compound	symmetry	case	method	remark	calculated energy gap Eg at tensile strain ε = 33% [eV]	calculated energy gap Eg at tensile strain ε = 36% [eV]	calculated energy gap Eg at tensile strain ε = 39% [eV]	calculated energy gap Eg at tensile strain ε = 42% [eV]
SiC	F-43m, cubic	in uniaxial strain normal to (100), lateral lattice held	r2SCAN	on a k-mesh that may miss the band edges; past the first instability in r2SCAN	0.00	0.00	0.00	0.00